Calculated properties

InAg (C2/m, monoclinic) by r²SCAN → lowest zone-center optical phonon frequency (negative if imaginary) 56.86 cm⁻¹
4H-silver (P63/mmc, hexagonal), -0.75% uniaxial strain along [1-100] by PBEsol → lowest zone-center optical phonon frequency (negative if imaginary) 51.87 cm⁻¹
CoRh (P-6m2, hexagonal) by PBEsol → lowest zone-center optical phonon frequency (negative if imaginary) 161.6 cm⁻¹
Sb2Ba2CuO6 (I4/mmm, tetragonal) by MACE-MPA-0 (machine-learned potential) → lowest zone-center optical phonon frequency (negative if imaginary) -317.6 cm⁻¹
θ-tantalum nitride by PET-OMAD-S (machine-learned potential) → lowest zone-center optical phonon frequency (negative if imaginary) 496.2 cm⁻¹
HfTa2N3 (P-6m2, hexagonal) by PET-OMat-S (machine-learned potential) → lowest zone-center optical phonon frequency (negative if imaginary) 57.86 cm⁻¹
WSTe (P-3m1, trigonal), -2.25% biaxial strain in the (0001) plane by PBE+D3(BJ) → lowest zone-center optical phonon frequency (negative if imaginary) 29.37 cm⁻¹
NiKCsF6 (F-43m, cubic) by MACE-MPA-0 (machine-learned potential) → lowest zone-center optical phonon frequency (negative if imaginary) 41.95 cm⁻¹
ordered Ge0.25Si0.75 (P3m1, trigonal), +0.8% uniaxial strain along [0001] by Tersoff (force field) → lowest zone-center optical phonon frequency (negative if imaginary) 145.9 cm⁻¹
TaSi4C5 (R3m) by PET-OMat-S (machine-learned potential) → lowest zone-center optical phonon frequency (negative if imaginary) 73.86 cm⁻¹
fluorite-type CoSi2 (Fm-3m), +0.8% biaxial strain in the (001) plane by MACE-MPA-0 (machine-learned potential) → lowest zone-center optical phonon frequency (negative if imaginary) 306.7 cm⁻¹
L10 NiFe (P4/mmm), +1.5% uniaxial strain along [001] by PBE → lowest zone-center optical phonon frequency (negative if imaginary) 195.1 cm⁻¹
L12 Rh3Hf, -3.6% biaxial strain in the (001) plane, other dimensions held by r²SCAN → lowest zone-center optical phonon frequency (negative if imaginary) 148.3 cm⁻¹
tantalum pentafluoride (I4/m, tetragonal) by PBE+D3(BJ) → lowest zone-center optical phonon frequency (negative if imaginary) -87.93 cm⁻¹, mean electronic dielectric constant ε∞ 2.270, polarization-averaged long-wavelength refractive index 1.507, optical birefringence (extraordinary minus ordinary) -0.004
Al2AsSb (P4/mmm), at 1 GPa by LDA → lowest zone-center optical phonon frequency (negative if imaginary) -45.63 cm⁻¹
ordered Al0.75In0.25As (P-43m, cubic), +1% uniaxial strain along [110], other dimensions held by PBE → lowest zone-center optical phonon frequency (negative if imaginary) 69.34 cm⁻¹
AlGa2As2Sb (Imm2, orthorhombic) by r²SCAN → lowest zone-center optical phonon frequency (negative if imaginary) 63.15 cm⁻¹
WHf (Cmmm, orthorhombic) by PBE → lowest zone-center optical phonon frequency (negative if imaginary) 86.85 cm⁻¹
ordered Si0.5Ge0.5 (R3m, rhombohedral), +1% biaxial strain in the (0001) plane, other dimensions held by PBEsol → lowest zone-center optical phonon frequency (negative if imaginary) 85.51 cm⁻¹
Ag3ClBr2 (P-3m1, trigonal) by GFN1-xTB (tight binding) → lowest zone-center optical phonon frequency (negative if imaginary) 47.15 cm⁻¹
1T-tin diselenide, at 1 GPa by LDA → lowest zone-center optical phonon frequency (negative if imaginary) 135.3 cm⁻¹
CdScAlTe4 (I-4) by SevenNet-l3i5 (machine-learned potential) → lowest zone-center optical phonon frequency (negative if imaginary) 43.63 cm⁻¹
PdK2C2 (P-3m1, trigonal) by PBEsol → lowest zone-center optical phonon frequency (negative if imaginary) 52.64 cm⁻¹, mean electronic dielectric constant ε∞ 5.670, polarization-averaged long-wavelength refractive index 2.381
Al2Ga3InN6 (Cm, monoclinic) by MACE-MPA-0 (machine-learned potential) → lowest zone-center optical phonon frequency (negative if imaginary) 106.0 cm⁻¹